DFT results

Q: What does rev-vdW-DF2 give for CH3C(CH)C(CH3)CHO adsorbed on the Ru(10-15) surface?
A: The adsorbate net charge from Bader charge analysis is -0.91 e, the work-function difference between the surface with and without the adsorbate, one adsorbate per 1.35 nm² is -0.44 eV and the maximum harmonic vibrational wavenumber of the adsorbate is 3014 cm⁻¹.